At the B3LYP-D4/C-PCM with no outer waters level, [Al(C3H7NO2)(OH)(H2O)4]²⁺ in aqueous solution (octahedral, singlet, ligand bound by 1 carboxyl O, protonated at amine N; ligand, in any protonation state: L-alaninate) shows a max. harmonic vib. freq. of 3855 cm-1.
According to B3LYP-D4/C-PCM with no outer waters, aqueous [Ru(N2H4)(H2O)5]³⁺ (octahedral, doublet, ligand bound by 1 amine N; ligand, in any protonation state: hydrazine) has a max. harmonic vib. freq. of 3786 cm-1.